Within DFT-r2SCAN, the Mössbauer hyperfine parameters of 193Ir in Y₃RhIr₂Ga₂Sn in Amm2 is found to have a QS(Ir) of 5.04 mm/s, a principal EFG component Vzz at the Ir site of 32.5 ×10²¹ V/m² and a (Vxx − Vyy)/Vzz at the Ir site of 0.19. MgSeO₃·2H₂O in P2₁/c (temp. 300 K) was studied in DFT-r2SCAN, where its phonon thermal conductivity in the a direction inside one 100 nm grain equals 2.9 W/(m·K). Within r²SCAN+U, RbCr(SO4)2 in P-3 (at 300 K) is found to have a Cv-weighted anharmonic phonon linewidth as % of frequency of 2.6. Zr₂Fe₅AlB₂ in Pbam was studied in r²SCAN+SOC, where its MAE/V equals 0.68 MJ/m³ and its magnetic anisotropy energy (MAE) equals 0.10 meV per magnetic atom. The Mössbauer hyperfine parameters of 197Au in SrYAuTe₂S in Cmcm was studied in r²SCAN+rVV10, where its QS(Au) equals -0.30 mm/s, its principal EFG component Vzz at the Au site equals -2.82 ×10²¹ V/m² and its (Vxx − Vyy)/Vzz at the Au site equals 0.08. the Ir(111)/SrMg₂Bi₂(0001) interface was studied in r²SCAN+rVV10 with HSE06 band edges (remark: this method failed a lab check: a barrier's change between two metals on one substrate), where its barrier height ΦBp equals 0.34 eV. Ca3Al2Si3O12 in Ia-3d (at 300 K) was studied in DFT-r2SCAN, where its lattice thermal conductivity (kL) equals 11 W/(m·K), its monoisotopic lattice thermal conductivity equals 11 W/(m·K), its lattice thermal conductivity at a grain size of 100 nm equals 6.2 W/(m·K), its phonon thermal diffusivity equals 4.0 mm²/s, its volumetric specific heat at constant volume equals 2.64 MJ/(m³ K) and its Cv-weighted anharmonic phonon linewidth as % of frequency equals 0.93. Experimentally, Ca3Al2Si3O12 (Ia-3d) has a thermal conductivity of 5.46 W/(m K) (grossularite, 298 K). Within r²SCAN+SOC, MnPd₁₅Sn₄ in P4/mmm is found to have a manganese orbital moment m_orb for S ∥ c of 0.014 Bohr magnetons and a μ_orb of Mn (spins ∥ a) of 0.015 Bohr magnetons. Within DFT-r2SCAN, Sr₄Zr₃TiO₁₂ in P1̄ (temp. 300 K) is found to have a phonon frequency below which 50% of the heat is carried for a grain size of 100 nm of 144 cm^-1 and a phonon frequency below which 90% of the heat is carried for a grain size of 100 nm of 354 cm^-1. Within DFT-r2SCAN, TlPbIrO₄ in Imma is found to have a principal EFG component Vzz at the Ir site of -7.16 ×10²¹ V/m² and a (Vxx − Vyy)/Vzz at the Ir site of 0.41. Within r²SCAN+U shifted to the HSE06 gap, TlUCl₄ in C2/c is found to have an optical absorption coefficient for vertical transitions at a wavelength of 589 nm of 2.1 per μm. Ti₂CoPt in P4/mmm was studied in DFT-r2SCAN, where its principal EFG component Vzz at the Co site equals 0.17 ×10²¹ V/m² and its (Vxx − Vyy)/Vzz at the Co site equals 0.00. Co on Li's site in LiVO2(TeO3) in P212121 was studied in r²SCAN with HSE06 band edges (remark: further charges may be stable), where its ZPL energy for hole capture by the 0 charge state equals 2.74 eV, its relaxation energy for hole capture in charge state 0 equals 1.12 eV, its average phonon energy for hole capture in charge state 0 equals 59 meV, its S (Huang–Rhys, lower bound) for h⁺ capture at q = 0 equals 19.0, its ΔEb (classical, nonradiative hole capture, q = 0) equals 0.58 eV and its luminescence peak if a centre of charge 0 captures a hole radiatively equals 1.61 eV. K2SrHgCl6 in R3 was studied in r²SCAN+rVV10, where its principal EFG component Vzz at the Hg site equals 2.59 ×10²¹ V/m² and its (Vxx − Vyy)/Vzz at the Hg site equals 0.00. Within r²SCAN+SOC, Ca₂Co₃As₄ in P4̄m2 is found to have a calcium orbital moment m_orb for S ∥ c of 0.001 Bohr magnetons and a μ_orb of Ca (spins ∥ a) of 0.002 Bohr magnetons. Within r²SCAN+SOC, Tl₂AgCrCl₆ in C2/m is found to have an orbital moment μL of Cr for spins parallel to [0.65 1 0.49] of -0.021 Bohr magnetons and an orbital moment μL of Cr for spins parallel to [0.01 0.15 1] of -0.020 Bohr magnetons. LaAuSnS in R3̄m was studied in r²SCAN+rVV10, where its elastic constant C44 equals 12.9 GPa. Within DFT-r2SCAN, Sc2WO6 in P321 is found to have a per-axis rms displacement of Sc atoms from equilibrium at 298 K of 0.073 angstrom, a per-axis rms displacement of W atoms from equilibrium at 298 K of 0.063 angstrom and a per-axis rms displacement of O atoms from equilibrium at 298 K of 0.077 angstrom. Holes in the valence band of ZnH₂C₄O₄ in C2/c was studied in r²SCAN+SOC (remark: The holes are so heavy that they may hop rather than move in bands, which the calculation assumes), where its maximum S²σ/τ at 600 K equals 12 ×10¹⁰ W/(m K² s) and its maximum S²σ/τ at 900 K equals 12 ×10¹⁰ W/(m K² s). Within r²SCAN with HSE06 band edges, Fe on Ti's site in CaTiSiO5 in C2/c (remark: further charges may be stable) is found to have a FWHM at 300 K of the luminescence from hole capture by a centre of charge -1 of 0.71 eV. Within r²SCAN with HSE06 band edges, O vacancy in SnNb2O6 in C2/c (site 8f at 0.07 0.08 0.59, in the growth that favours it most) (remark: further charges may be stable) is found to have an energy of formation for net charge +2 with the electron chemical potential at the VBM of -1.48 eV and an energy of formation for net charge +1 with the electron chemical potential at the VBM of 0.42 eV. Within DFT-r2SCAN, Mg₂AuZn in Cmcm is found to have a modulus of the gold nuclear quadrupole coupling e²Qq/h of 77.7 MHz and a highest NQR transition frequency for Au of 39.0 MHz. Within r²SCAN+SOC, ScCrPt₆ in P4/mmm is found to have a MAE/V of 2.59 MJ/m³ and a magnetic anisotropy energy (MAE) of 2.0 meV per magnetic atom. CoNi2Al3 in P4/mmm was studied in r²SCAN+SOC, where its MAE/V equals -0.044 MJ/m³ and its magnetic anisotropy energy (MAE) equals -0.019 meV per magnetic atom.